2H-WSSe (P63mc), +2% biaxial strain in the (0001) plane by GFN1-xTB (tight binding) -> hole mass (harmonic mean over directions) 0.622 m_e, energy relative to the unstrained cell 9.455 meV/atom, mean in-plane stress, positive in tension 4.100 GPa
AgGa (R-3m) by GGA-PBEsol (remark: doubtful) -> mean Fermi velocity 10.76 10⁵ m/s
ZrGeTe4 (Cmc2_1), +2.25% shear, axes [100] and [001] by r2SCAN+D3(BJ) -> energy relative to the unstrained cell 1.039 meV/atom, shear stress 0.497 GPa
GaB3As4 (P3m1) by PBE+rVV10L -> density of states at the Fermi level 0.115 states/eV per atom